rock salt dysprosium monobismuthide
functional: r2SCAN+rVV10
remark: 4f moments left out
total magnetic moment per atom: 0.00 Bohr magnetons per atom

Ti2SiC (space group P6_3/mmc, No. 194), interstitial He (He_{i})
functional: r²SCAN
remark: sensitive to the k-mesh
binding energy for single-He insertion: -3.07 eV

ThSc2Co (space group Pnma, No. 62)
functional: r2SCAN+rVV10
formation energy per atom: -0.13 eV per atom

Zn2Ge2AsP3 (space group C2, No. 5)
functional: QSGW with the vertex
vertex-corrected QSGW band gap: 1.99 eV
minimum direct band gap from QSGW with vertex corrections: 2.05 eV

Ta3Fe8Ga (space group P3m1, No. 156), neutral vacancy on the Fe sublattice (V_{Fe})
functional: r²SCAN
vacancy-induced change in total magnetic moment: -0.97 μB

Rb4BiIn(IO3)10 (space group C2, No. 5)
functional: r2SCANh
cell volume per atom: 17.1 A^3/atom

Nb2CAs MAX phase (space group P6_3/mmc, No. 194)
functional: r2SCAN+rVV10
total magnetic moment per atom: 0.00 Bohr magnetons per atom

VNi15Ge4 (space group P4/mmm, No. 123), (112) surface, non-spin-polarized
functional: r²SCAN
specific surface energy: 2.24 J m⁻²

Mg3ZnN (space group Pm-3m, No. 221), (100) surface
functional: r²SCAN
specific surface energy: 0.84 J m⁻²

Mn6Co5Ga (space group P3m1), (10-13) surface
functional: r²SCAN
specific surface energy: 2.18 J m⁻²

ZrFe3Co3Ga6 (space group P-1)
functional: r²SCAN
remark: 28% if the elements aren't told apart
surface area fraction of the dominant form on the equilibrium crystal shape: 19 %

ScB3O6 (space group Ibam)
functional: HSE06
formation energy per atom: -2.76 eV per atom